DFT results

formula; case; theory; remark; result
Ga2O3 with an amorphous structure; "Ga atom (bonded to 4 O; 3.64 Å from the defect) at an O vacancy (charge 0; the missing O was bonded to 3 Ga; nearest metals Ga at 1.6 Å, Ga at 1.6 Å, Ga at 2.7 Å, Ga at 3.1 Å and Ga at 3.6 Å)"; r2SCAN; "such values missed their lab check; a learned potential made the glass"; "C_Q(⁷¹Ga) 26.4 MHz; asymmetry parameter η of the electric field gradient tensor 0.43"
amorphous oxide with a metal composition of In:Ga:Zn = 1:4:1; "Ga atom (bonded to 5 O; 3.53 Å from the defect) at an O vacancy holding one H (charge -1; as H on metal; the missing O was bonded to 3 Ga and 1 Zn; nearest metals Ga at 1.5 Å, Ga at 1.8 Å, Zn at 2.2 Å, Ga at 2.4 Å and Zn at 3.4 Å)"; LAK on r2SCAN geometries; "such values missed their lab check; a learned potential made the glass; it may ionize in a larger cell; metals trap two of the electrons, and in HSE06 such forms are almost never as stable as charge +1"; C_Q(⁷¹Ga) 12.8 MHz
amorphous In-Ga oxide (In:Ga = 1:5); Ga atom (bonded to 4 O at 1.81 to 1.89 Å), defect-free, quenched sample 6; r2SCAN; "such values missed their lab check; a learned potential made the glass"; "C_Q(⁷¹Ga) -15.8 MHz; asymmetry parameter η of the electric field gradient tensor 0.34"
amorphous oxide of Ga and Zn in the atomic ratio 5:1; Ga atom (bonded to 4 O at 1.82 to 1.89 Å) (the higher in coupling of 2 such), defect-free, quenched sample 7; HSE06 on r2SCAN geometries; "such values missed their lab check; a learned potential made the glass"; C_Q(⁷¹Ga) 19.6 MHz